Calculations on ordered Hf0.25Zr0.5Ti0.25O2 (space group Pm) (under uniaxial strain of -1% in the [001] direction) with PET-MAD-S 1.6 (machine-learned potential) yield a mean atomic volume of 19.8 Å3/atom. Calculations on ordered Cd0.5Zn0.5Se0.5Te0.5 (space group P3m1) with PBEsol (remark: doubtful: it includes the strain energy of another functional's geometry) yield a ΔH_f of -0.47 eV per atom. With PET-OMat-S (machine-learned potential), we obtain for MnFeNi6 (space group P4/mmm) (-1.2% (001) biaxial strain) an elastic strain energy of 2.474 meV per atom and a mean biaxial stress (tension positive) of -3.067 GPa. With revTPSS, we obtain for HfCSi (space group Fdd2) (at a pressure of 1.5 GPa) a density of states within about 0.2 eV of the Fermi energy of 0.241 states/eV per atom.